r2SCAN+rVV10 run on cubic Sc3Zn3N (space group Fd-3m) finished: volumetric mass density = 5.36 g cm⁻³, energy relative to competing phases = -6 meV/atom, cohesion energy = 4.15 eV/atom, electronic density of states at the Fermi level N(EF) = 0.42 per eV per atom
r2SCAN meta-GGA run on hexagonal LaRh2Al3 (space group P6/mmm) finished: volumetric mass density = 6.53 g cm⁻³, energy relative to competing phases = 82 meV/atom, cohesion energy = 5.13 eV/atom, electronic density of states at the Fermi level N(EF) = 0.55 per eV per atom